Computed values

BaPd2Al in R-3m by r2SCAN => ratio of absorption cross-section to particle volume for a small sphere suspended in water at wavelengths of 400 to 700 nm 28 μm²/μm³, ratio of absorption cross-section to particle volume for a small sphere suspended in water at wavelengths of 700 to 1350 nm 5.6 μm²/μm³
C12H30IN6NaO6 in R-3 by r²SCAN+rVV10 => E_above_hull 134 meV per atom, cohesive energy (E_coh) 4.19 eV atom⁻¹, ρ 1.74 g/cm3, formation enthalpy with spin-orbit coupling -0.425 eV atom⁻¹
RbEuBeF6 in P21/m by r²SCAN shifted to the HSE06 gap => refractive index at 589 nm in a direction 55° from the a axis 1.42, refractive index at 32° from [001] at a wavelength of 589 nm 1.43, index of refraction for b-polarized light (589 nm) 1.44
LaMgSn6 in P4/mmm by r2SCAN => average Bader charge of La 1.38 e, average Bader charge of Mg 1.51 e, average Bader charge of Sn -0.48 e